| compound | space group | system | method | E_ads of OOH (BEEF-vdW) [eV] |
|---|---|---|---|---|
| (100)-oriented PdAsSe surface | P2₁3, No. 198 | slab: large | BEEF-vdW, on RPBE's structures | 3.447 |